DFT results

Formula, Case, Theory, Remark, Result
"wz-GaN:Zn,W with 6.25% Zn and 2.08% W as percentages of all cation sites", "stress-free, one quasi-random Ga44Zn3WN48 cell", r2SCAN+rVV10, not checked against measurements, static permittivity perpendicular to c (at fixed strain) 10.09; static permittivity along c (at fixed strain) 11.51
gas-phase NH2OH fragmentation yielding NH2 and OH, parent molecule: hydroxylamine, B2GP-PLYP-D3(BJ)//ωB97X-D3(BJ), not checked against measurements, bond dissociation energy at 0 K 2.53 eV
slab of Si(110) whose top-layer atoms are each capped with one H, "etch step (*Si)(*SiH)2SiH + HBr(g) → (*Si)(*SiH)SiHBr + *SiH2 (HBr breaking the Si-Si chain bond), 1.25 nm² cell", HSE06-D3(BJ)//r2SCAN+rVV10, "its k-points omit Γ, so the gap may be too wide", "calculated gap of the thin slab with its surface states (before the step) 2.51 eV; highest occupied level of the slab (before the step, relative to vacuum) -5.54 eV; lowest unoccupied level of the slab (before the step, relative to vacuum) -3.03 eV; calculated gap of the thin slab with its surface states (at the transition state) 2.36 eV; calculated gap of the thin slab with its surface states (with the products adsorbed) 2.48 eV"
"SiMe3(NMe2) adsorbed on Ru(0001), with a full layer of H in fcc hollows", "coverage 0.99 per nm², intact", r2SCAN+rVV10, -, shortest nonbonded distance from adsorbate H to surface Ru 2.95 Å; largest change in Si-N bond length on adsorption 0.022 Å
Si–N bond scission by aqueous HF/H3PO4 in the SiN_x model cluster Si(NH2)2F-NHSiH3, "3 further explicit waters, etchant at 1 mol/L, its parts already together, associative path", PBE0-D3(BJ)/SMD//B3LYP-D4, "this method missed its lab check; in ωB97M-V/SMD it lies below a neighboring minimum, so is no barrier from that side", "Gibbs energy of the second transition state relative to the separated reactants (H transfer, 25 °C) -60.7 kJ/mol"
"methylated amorphous SiO2 as a model for SiOCH, with 2.8 Si–CH3 nm⁻² and 1.4 OH nm⁻²", "reaction OH* + PhSH → SPh* + H2O (PhSH = benzenethiol), 1.45 nm² cell, gas at 10 Pa", transition-state theory on rev-vdW-DF2//r2SCAN+rVV10, not checked against measurements; one patch of a glass that a learned potential made; the slab may have a lower form, Arrhenius activation energy of desorption of the gaseous product (250 °C) 0.21 eV; log10 of the rate constant of desorption of the gaseous product in s⁻¹ (250 °C) 12.3
polar orthorhombic (Pca21) Hf0.5Zr0.5O2 with Yb on 6.25% of the cation sites and compensating vacancies on 1.56% of the O sites, "stress-free, one quasi-random Hf15Zr15Yb2O63 cell, uniform polarization reversal through the tetragonal structure", r2SCAN, the same calculation in r2SCAN+rVV10 missed its lab check; real films switch at far lower fields, intrinsic coercive field from the path's steepest slope (forward) 10.9 MV/cm; intrinsic coercive field from the path's steepest slope (backward) 9.1 MV/cm
zb-Ga0.75Sc0.25N:Gd with Gd on 4.17% of cation sites, "stress-free, one quasi-random Ga34Sc12Gd2N48 cell", LDA, not checked against measurements, lattice constant a 4.576 Å